Calculated properties

Q: What does r2SCAN with HSE06 band edges give for a Zn/AlN(000-1) stack (remark: this method failed its lab check)?
A: The Schottky barrier to the conduction band is 3.06 eV and the Schottky barrier to the valence band is 2.55 eV.

Q: What does r2SCAN+rVV10 with HSE06 band edges give for Sr3Ti2O7(001) (I4/mmm) contacted by RuO2(110) (P4_2/mnm) (remark: this method failed a lab check: a barrier's change between two metals on one substrate)?
A: The Schottky barrier to the conduction band is 2.12 eV and the Schottky barrier to the valence band is 1.33 eV.